DFT results

Cd2SeTe (P3m1), +3% biaxial strain in the (0001) plane | PET-OMat-S (machine-learned potential) | strain-induced change in total energy 12.21 meV/atom | mean in-plane normal stress in the tension-positive convention 1.915 GPa
tetragonal ytterbium tin tungsten oxide YbSnWO6 (P4mm), at 6 GPa | DFT (LDA) | mean atomic volume 13 Å^3/atom
trigonal Hf-Ta compound Hf2Ta (P-3m1) | DFT-PBE | D(E) averaged from about 0.2 eV below to about 0.2 eV above E_F 1.346 states/eV per atom
Ca3SO6 (P21/m) | rev-vdW-DF2 | formation energy -2.6 eV/atom